Computed values

| Formula | Case | Functional | Result |
|---|---|---|---|
| an isolated pair of neutral Si and Os atoms | lowest electronic state found, spin-unrestricted | scalar-relativistic r2SCAN | expectation value of S² (2 Å apart) 2.07 |
| isolated neutral Mg–La diatomic system | lowest electronic state found, spin-unrestricted | scalar-relativistic r2SCAN | expectation value of S² (1.2 Å apart) 8.75; expectation value of S² (1.3 Å apart) 3.86; expectation value of S² (1.4 Å apart) 3.88; expectation value of S² (1.5 Å apart) 3.90; expectation value of S² (1.6 Å apart) 3.92; expectation value of S² (1.8 Å apart) 0.85 |
| isolated neutral Fe–Se diatomic system | lowest electronic state found, spin-unrestricted | scalar-relativistic r2SCAN | expectation value of S² (0.6 Å apart) 2.01; expectation value of S² (0.7 Å apart) 2.01; expectation value of S² (0.8 Å apart) 0.00; expectation value of S² (0.9 Å apart) 2.01; expectation value of S² (1 Å apart) 2.17; expectation value of S² (1.1 Å apart) 2.01 |
| isolated neutral O–Au diatomic system | lowest electronic state found, spin-unrestricted | scalar-relativistic r2SCAN | expectation value of S² (0.2 Å apart) 0.75; expectation value of S² (0.25 Å apart) 0.76; expectation value of S² (0.3 Å apart) 0.76; expectation value of S² (0.35 Å apart) 0.76; expectation value of S² (0.4 Å apart) 0.76; expectation value of S² (0.45 Å apart) 0.76 |
| an isolated pair of neutral Si and Ba atoms | lowest electronic state found, spin-unrestricted | scalar-relativistic r2SCAN | expectation value of S² (2 Å apart) 0.00; expectation value of S² (2.2 Å apart) 0.00; expectation value of S² (2.4 Å apart) 2.01 |
| isolated neutral Ca–Nb diatomic system | lowest electronic state found, spin-unrestricted | scalar-relativistic r2SCAN | expectation value of S² (0.6 Å apart) 0.76; expectation value of S² (0.7 Å apart) 0.76; expectation value of S² (0.8 Å apart) 0.76; expectation value of S² (0.9 Å apart) 0.75; expectation value of S² (1 Å apart) 3.76; expectation value of S² (1.1 Å apart) 3.76 |
| isolated neutral Zr–Sn diatomic system | lowest electronic state found, spin-unrestricted | scalar-relativistic r2SCAN | expectation value of S² (1.3 Å apart) 2.02; expectation value of S² (1.4 Å apart) 2.02; expectation value of S² (1.5 Å apart) 2.01; expectation value of S² (1.6 Å apart) 2.01; expectation value of S² (1.8 Å apart) 2.02; expectation value of S² (2 Å apart) 2.02 |
| isolated neutral Ar–Mo diatomic system | lowest electronic state found, spin-unrestricted | scalar-relativistic r2SCAN | expectation value of S² (1.2 Å apart) 6.01; expectation value of S² (1.3 Å apart) 6.02; expectation value of S² (1.4 Å apart) 6.03; expectation value of S² (1.5 Å apart) 6.03; expectation value of S² (1.6 Å apart) 6.03; expectation value of S² (1.8 Å apart) 6.04 |
| an isolated pair of neutral Ti and W atoms | lowest electronic state found, spin-unrestricted | scalar-relativistic r2SCAN | expectation value of S² (0.3 Å apart) 2.02; expectation value of S² (0.35 Å apart) 0.00; expectation value of S² (0.4 Å apart) 0.00; expectation value of S² (0.45 Å apart) 0.00; expectation value of S² (0.5 Å apart) 0.00; expectation value of S² (0.6 Å apart) 0.00 |
| isolated neutral H–Se diatomic system | lowest electronic state found, spin-unrestricted | scalar-relativistic r2SCAN | expectation value of S² (0.6 Å apart) 0.75; expectation value of S² (0.7 Å apart) 0.75; expectation value of S² (0.8 Å apart) 0.75; expectation value of S² (0.9 Å apart) 0.75; expectation value of S² (1 Å apart) 0.75; expectation value of S² (1.1 Å apart) 0.75 |
| isolated neutral Al–Mn diatomic system | lowest electronic state found, spin-unrestricted | scalar-relativistic r2SCAN | expectation value of S² (1.6 Å apart) 6.25; expectation value of S² (1.8 Å apart) 6.53; expectation value of S² (2 Å apart) 6.84; expectation value of S² (2.2 Å apart) 7.09 |
| an isolated pair of neutral C and Rb atoms | lowest electronic state found, spin-unrestricted | scalar-relativistic r2SCAN | expectation value of S² (0.125 Å apart) 0.75; expectation value of S² (0.15 Å apart) 0.75; expectation value of S² (0.2 Å apart) 0.75; expectation value of S² (0.25 Å apart) 0.75; expectation value of S² (0.3 Å apart) 0.75; expectation value of S² (0.35 Å apart) 0.75 |
| isolated neutral In–Tl diatomic system | lowest electronic state found, spin-unrestricted | scalar-relativistic r2SCAN | expectation value of S² (2.6 Å apart) 2.01 |
| an isolated pair of neutral Nb and Ag atoms | lowest electronic state found, spin-unrestricted | scalar-relativistic r2SCAN | expectation value of S² (2.2 Å apart) 6.03; expectation value of S² (2.4 Å apart) 6.05 |
| isolated neutral Be–Ge diatomic system | lowest electronic state found, spin-unrestricted | scalar-relativistic r2SCAN | expectation value of S² (0.8 Å apart) 0.00; expectation value of S² (0.9 Å apart) 0.00; expectation value of S² (1 Å apart) 0.00; expectation value of S² (1.1 Å apart) 2.01; expectation value of S² (1.2 Å apart) 2.01; expectation value of S² (1.3 Å apart) 2.01 |
| isolated neutral Al–Ag diatomic system | lowest electronic state found, spin-unrestricted | scalar-relativistic r2SCAN | expectation value of S² (1.1 Å apart) 2.01; expectation value of S² (1.2 Å apart) 2.01; expectation value of S² (1.3 Å apart) 2.02; expectation value of S² (1.4 Å apart) 2.02; expectation value of S² (1.5 Å apart) 0.00; expectation value of S² (1.6 Å apart) 0.00 |
| isolated neutral Si–La diatomic system | lowest electronic state found, spin-unrestricted | scalar-relativistic r2SCAN | expectation value of S² (1.2 Å apart) 0.75; expectation value of S² (1.3 Å apart) 0.75; expectation value of S² (1.4 Å apart) 0.75; expectation value of S² (1.5 Å apart) 0.75; expectation value of S² (1.6 Å apart) 0.75; expectation value of S² (1.8 Å apart) 0.75 |
| isolated neutral Zn–Mo diatomic system | lowest electronic state found, spin-unrestricted | scalar-relativistic r2SCAN | expectation value of S² (1.3 Å apart) 2.07; expectation value of S² (1.4 Å apart) 2.07; expectation value of S² (1.5 Å apart) 6.06; expectation value of S² (1.6 Å apart) 6.08; expectation value of S² (1.8 Å apart) 12.01; expectation value of S² (2 Å apart) 12.01 |
| isolated neutral Ne–Se diatomic system | lowest electronic state found, spin-unrestricted | scalar-relativistic r2SCAN | expectation value of S² (1 Å apart) 0.00; expectation value of S² (1.1 Å apart) 0.00; expectation value of S² (1.2 Å apart) 0.00; expectation value of S² (1.3 Å apart) 0.00; expectation value of S² (1.4 Å apart) 0.00; expectation value of S² (1.5 Å apart) 0.00 |
| isolated neutral Mn–Ga diatomic system | lowest electronic state found, spin-unrestricted | scalar-relativistic r2SCAN | expectation value of S² (0.6 Å apart) 0.00; expectation value of S² (0.7 Å apart) 0.00; expectation value of S² (0.8 Å apart) 0.00; expectation value of S² (0.9 Å apart) 0.00; expectation value of S² (1 Å apart) 0.00; expectation value of S² (1.1 Å apart) 2.07 |
| isolated neutral He–Zn diatomic system | lowest electronic state found, spin-unrestricted | scalar-relativistic r2SCAN | expectation value of S² (1.2 Å apart) 0.00; expectation value of S² (1.3 Å apart) 0.00; expectation value of S² (1.4 Å apart) 0.00; expectation value of S² (1.5 Å apart) 0.00; expectation value of S² (1.6 Å apart) 0.00; expectation value of S² (1.8 Å apart) 0.00 |
| an isolated pair of neutral Cd and Ta atoms | lowest electronic state found, spin-unrestricted | scalar-relativistic r2SCAN | expectation value of S² (2.6 Å apart) 8.77; expectation value of S² (2.8 Å apart) 8.77 |
| isolated neutral Co–Pd diatomic system | lowest electronic state found, spin-unrestricted | scalar-relativistic r2SCAN | expectation value of S² (0.7 Å apart) 3.75; expectation value of S² (0.8 Å apart) 3.75; expectation value of S² (0.9 Å apart) 3.76; expectation value of S² (1 Å apart) 3.76; expectation value of S² (1.1 Å apart) 3.76; expectation value of S² (1.2 Å apart) 3.76 |
| isolated neutral Ru–Pt diatomic system | lowest electronic state found, spin-unrestricted | scalar-relativistic r2SCAN | expectation value of S² (0.4 Å apart) 6.03; expectation value of S² (0.45 Å apart) 2.62; expectation value of S² (0.5 Å apart) 2.02; expectation value of S² (0.6 Å apart) 6.00; expectation value of S² (0.7 Å apart) 2.36; expectation value of S² (0.8 Å apart) 2.07 |
| an isolated pair of neutral Y and Zr atoms | lowest electronic state found, spin-unrestricted | scalar-relativistic r2SCAN | expectation value of S² (1.3 Å apart) 3.76; expectation value of S² (1.4 Å apart) 3.76; expectation value of S² (1.5 Å apart) 3.76; expectation value of S² (1.6 Å apart) 3.77; expectation value of S² (1.8 Å apart) 0.76; expectation value of S² (2 Å apart) 0.79 |
| isolated neutral V–Y diatomic system | lowest electronic state found, spin-unrestricted | scalar-relativistic r2SCAN | expectation value of S² (0.6 Å apart) 0.00; expectation value of S² (0.7 Å apart) 0.00; expectation value of S² (0.8 Å apart) 0.00; expectation value of S² (0.9 Å apart) 0.00; expectation value of S² (1 Å apart) 2.00; expectation value of S² (1.1 Å apart) 2.00 |
| an isolated pair of neutral Al and Bi atoms | lowest electronic state found, spin-unrestricted | scalar-relativistic r2SCAN | expectation value of S² (0.6 Å apart) 0.00; expectation value of S² (0.7 Å apart) 0.00; expectation value of S² (0.8 Å apart) 0.00; expectation value of S² (0.9 Å apart) 0.00; expectation value of S² (1 Å apart) 0.00; expectation value of S² (1.1 Å apart) 0.00 |
| isolated neutral Ar–Bi diatomic system | lowest electronic state found, spin-unrestricted | scalar-relativistic r2SCAN | expectation value of S² (0.3 Å apart) 0.76; expectation value of S² (0.35 Å apart) 0.76; expectation value of S² (0.4 Å apart) 0.76; expectation value of S² (0.45 Å apart) 0.76; expectation value of S² (0.5 Å apart) 3.76; expectation value of S² (0.6 Å apart) 3.76 |
| isolated neutral Ru–Ir diatomic system | lowest electronic state found, spin-unrestricted | scalar-relativistic r2SCAN | expectation value of S² (0.9 Å apart) 3.80; expectation value of S² (1 Å apart) 3.80; expectation value of S² (1.1 Å apart) 0.75; expectation value of S² (1.2 Å apart) 0.75; expectation value of S² (1.3 Å apart) 0.75; expectation value of S² (1.4 Å apart) 0.75 |
| isolated neutral N–Os diatomic system | lowest electronic state found, spin-unrestricted | scalar-relativistic r2SCAN | expectation value of S² (0.2 Å apart) 0.76; expectation value of S² (0.25 Å apart) 0.76; expectation value of S² (0.3 Å apart) 0.76; expectation value of S² (0.35 Å apart) 0.77; expectation value of S² (0.4 Å apart) 0.77; expectation value of S² (0.45 Å apart) 0.76 |
| isolated neutral Cr–Mo diatomic system | lowest electronic state found, spin-unrestricted | scalar-relativistic r2SCAN | expectation value of S² (1.2 Å apart) 0.21; expectation value of S² (1.3 Å apart) 0.27; expectation value of S² (1.4 Å apart) 0.26; expectation value of S² (1.5 Å apart) 0.22; expectation value of S² (1.6 Å apart) 0.70; expectation value of S² (1.8 Å apart) 2.13 |
| isolated neutral Pd–Sn diatomic system | lowest electronic state found, spin-unrestricted | scalar-relativistic r2SCAN | expectation value of S² (1.4 Å apart) 2.01; expectation value of S² (1.5 Å apart) 2.01; expectation value of S² (1.6 Å apart) 0.00; expectation value of S² (1.8 Å apart) 0.00; expectation value of S² (2 Å apart) 0.00; expectation value of S² (2.2 Å apart) 0.00 |